Calculated properties

cubic Hf3 Sc1 (Pm-3m) / r2SCAN / current spin polarisation (positive for majority spin): 0.00 % / lowest plasma frequency ω_p along any direction: 4.25 eV / free-carrier plasma frequency along the direction where it is highest: 4.25 eV / resistivity scaling figure of merit ρ_0 × λ: 9.2 10⁻¹⁶ Ω m² / (ρλ)_min (best transport axis): 9.2 10⁻¹⁶ Ω m² / resistivity–mean free path product along the least favorable axis: 9.2 10⁻¹⁶ Ω m²
tetragonal Cu2 Mg1 Y2 (P4/mbm) / r2SCAN / current spin polarisation (positive for majority spin): 0.00 % / lowest plasma frequency ω_p along any direction: 4.00 eV / free-carrier plasma frequency along the direction where it is highest: 4.06 eV / resistivity scaling figure of merit ρ_0 × λ: 11.9 10⁻¹⁶ Ω m² / (ρλ)_min (best transport axis): 11.1 10⁻¹⁶ Ω m² / resistivity–mean free path product along the least favorable axis: 12.3 10⁻¹⁶ Ω m²
rhombohedral In2 Sc1 Se4 (R-3m) / r2SCAN+rVV10 / current spin polarisation (positive for majority spin): 0.00 % / square root of the Fermi-surface average of v_F²: 3.30 10⁵ m/s / lowest plasma frequency ω_p along any direction: 2.34 eV / resistivity scaling figure of merit ρ_0 × λ: 31.0 10⁻¹⁶ Ω m² / (ρλ)_min (best transport axis): 29.1 10⁻¹⁶ Ω m² / resistivity–mean free path product along the least favorable axis: 35.3 10⁻¹⁶ Ω m²
orthorhombic La4 P3 S1 (Cmmm) / r2SCAN+rVV10 / current spin polarisation (positive for majority spin): 0.00 % / square root of the Fermi-surface average of v_F²: 6.99 10⁵ m/s / lowest plasma frequency ω_p along any direction: 3.40 eV / resistivity scaling figure of merit ρ_0 × λ: 29.4 10⁻¹⁶ Ω m² / (ρλ)_min (best transport axis): 28.9 10⁻¹⁶ Ω m² / resistivity–mean free path product along the least favorable axis: 30.3 10⁻¹⁶ Ω m²